{"formula": "4H-carborundum", "case": "N-O pair (N_i–O_i), 4H polytype, charge +2, spin 1/2, about Cs symmetry, nucleus: Si with 4 C at 1.85 to 1.90 Å, 2.77 Å from the atom with the most spin, mean of 2 alike", "xc": "PBEsol on HSE06 geometries", "remark": "the isotropic part lacks core polarization", "²⁹Si isotropic hyperfine coupling constant [MHz]": -54.6, "²⁹Si anisotropic hyperfine parameter b (with A∥ = a + 2b) [MHz]": -7.20}
{"formula": "beta-trisilicon tetranitride", "sg": "P6_3/m", "case": "B-vacancy pair (B_Si–V_N), charge -1, spin 1/2, on the N site with 3 Si at a mean 1.73 Å, about Cs symmetry, nucleus: Si with 3 N at 1.81 to 1.83 Å, with the most spin, mean of 2 alike", "xc": "DD-PBE0 on HSE06 geometries", "remark": "this charge is never the stable one; the isotropic part lacks core polarization", "²⁹Si isotropic hyperfine coupling constant [MHz]": -973, "²⁹Si anisotropic hyperfine parameter b (with A∥ = a + 2b) [MHz]": -29.1}
{"formula": "diamond cubic Si", "sg": "Fd-3m", "case": "Zn on Si's site next to interstitial Fe, charge 0, spin 2, about Cs symmetry, nucleus: Si with 3 Si at 2.35 to 2.39 Å, 1 Zn at 2.47 Å and 1 Fe at 2.56 Å, 2.56 Å from the atom with the most spin, mean of 2 alike", "xc": "DD-PBE0 on HSE06 geometries", "remark": "the isotropic part lacks core polarization", "²⁹Si isotropic hyperfine coupling constant [MHz]": -14.1, "²⁹Si anisotropic hyperfine parameter b (with A∥ = a + 2b) [MHz]": -4.35}
{"formula": "alpha-quartz SiO2", "sg": "P3221", "case": "Be on Si's site, charge -1, spin 1/2, about C1 symmetry, nucleus: Si with 4 O at 1.61 to 1.62 Å, 4.25 Å from the atom with the most spin", "xc": "HSE", "remark": "the isotropic part lacks core polarization", "²⁹Si isotropic hyperfine coupling constant [MHz]": -1.97, "²⁹Si anisotropic hyperfine parameter b (with A∥ = a + 2b) [MHz]": -0.37}